FeSi-type RuGe, gallium replacing germanium (GaGe), in the growth environment that most promotes this defect | r2SCAN with HSE06 band edges | formation energy (E_F = E_g/2): -0.06 eV
ordered InAs0.25P0.75 (space group Amm2), selenium replacing phosphorus (SeP), Wyckoff position 4d (0, 0.25, 0.62), growth conditions most favorable for the defect | r2SCAN+rVV10 with HSE06 band edges | formation energy (E_F = E_g/2): -0.12 eV
Lu2Mo3O12 (space group Pbcn), Mg on Lu's site, in the growth that favours it most | r2SCAN with HSE06 band edges | formation energy (E_F = E_g/2): 0.87 eV
Ca4LaO10B3 (space group Cm), vacancy on the boron sublattice (VB), Wyckoff position 4b at (0.31, 0.2, 0.76), most favourable chemical potential limit for the defect | r2SCAN with HSE06 band edges (remark: further charges may be stable) | formation energy (E_F = E_g/2): 1.41 eV
AlSr3Sb3 (space group Cmce), vacancy on the strontium sublattice (VSr), Wyckoff site 8f, x = 0, y = 0.19, z = 0.15, optimal growth conditions for forming this defect | r2SCAN+rVV10 with HSE06 band edges (remark: further charges may be stable) | formation energy (E_F = E_g/2): 1.63 eV
Ga2SrO4 (space group P2_1/c), vacancy on the oxygen sublattice (VO), 4e position (0.23, 0.75, 0.29), grown under conditions most conducive to this defect | r2SCAN with HSE06 band edges (remark: further charges may be stable) | formation energy (E_F = E_g/2): 0.27 eV
zinc-blende InP (space group F-43m), interstitial titanium (Ti_i), in the growth environment that most promotes this defect | r2SCAN+rVV10 with HSE06 band edges (remark: further charges may be stable) | formation energy (E_F = E_g/2): 2.91 eV
SrBi2O4 (space group C2/m), interstitial H, in the growth that favours it most | r2SCAN+rVV10 with HSE06 band edges | formation energy (E_F = E_g/2): -0.10 eV